* CH<sub>2</sub>OH on CH<sub>2</sub>CHCH<sub>2</sub>/Rh(211) at a precoverage of 2.8 CH<sub>2</sub>CHCH<sub>2</sub>/nm², slab area 1.07 × 10⁻¹⁴ cm² per cell: rev-vdW-DF2 smallest bond length between C of the adsorbate and Rh of the surface 2.06 Å, smallest bond length between O of the adsorbate and Rh of the surface 2.30 Å, d(C–H) in the adsorbate 1.10 Å, d(C–O) in the adsorbate 1.45 Å, d(O–H) in the adsorbate 0.99 Å